FeBi<sub>31</sub>O<sub>32</sub>Se<sub>16</sub> (P4mm), (1 0 1) surface by r2SCAN (remark: perhaps lowered by a distortion) -> surface energy σ 0.5 J m⁻²
fluorite-type NiSi<sub>2</sub>, (1 1 1) surface, spin-restricted by r2SCAN -> work function 4.7 eV [experiment: NiSi2 (Fm-3m): work function = 5.03 eV]